Simulation summary

formula & case & theory & remark & result \\
\hline
H/GaN(0001), with the reaction site excluded from the H coverage & reaction CH3* + H* → CH4(g) (recombinative desorption) at two neighbouring top atoms (In-CH3 and Ga-H), 3/4 ML H, 1.05 nm² supercell & r2SCAN+rVV10 & - & q$_B$(reacting Ga, TS) 0.83 e; q$_B$(reacting In, TS) 1.58 e; q$_B$(reacting H, TS) 0.08 e; q$_B$(reacting C, TS) -0.37 e \\
bare GaN(10-10) & reaction N2H4(g) → N2H3* + H* (dissociative adsorption; N2H3 goes to the Ga atom and H to the N atom) at two bonded surface atoms (bare Ga and bare N), 1.32 nm² slab cell & r2SCAN+rVV10 & - & q$_B$(reacting Ga, TS) 1.66 e; q$_B$(reacting H, TS) 0.49 e \\
α-cristobalite SiO2(101) with 4.9 single silanols per nm² & reaction O-GaEt2* → O-GaHEt* + CH2=CH2 (β-hydride elimination; following O-H* + GaEt3 → O-GaEt2* + C2H6; the grafted Ga is bonded to one O and one OH of the surface), 1.63 nm² cell & r2SCAN+rVV10 & - & q$_B$(reacting Ga, TS) 1.42 e; q$_B$(reacting H, TS) -0.31 e \\
bare β-Ga2O3(010) & ligand transfer O* + MoF6 → O-MoF5* + F*, which hands F to a top Ga atom (originally bonded to 3 O), 1.37 nm² cell & r2SCAN+rVV10 & the surface is metastable, as it has a lower form & Bader atomic charge of the reacting gallium atom in the transition-state structure 1.98 e; Bader atomic charge of the reacting oxygen atom in the transition-state structure -1.20 e; Bader atomic charge of the reacting molybdenum atom in the transition-state structure 3.11 e; Bader atomic charge of the reacting fluorine atom in the transition-state structure -0.73 e \\
otherwise clean (10-10)-oriented Al$_{0.25}$Ga$_{0.75}$N surface & reaction H* + H* → H2(g) (recombinative desorption) at two bonded surface atoms (Ga-H and N-H), 1.29 nm² slab cell & r2SCAN+rVV10 & one random arrangement of the alloy & q$_B$(reacting Ga, TS) 1.64 e; q$_B$(reacting N, TS) -1.84 e \\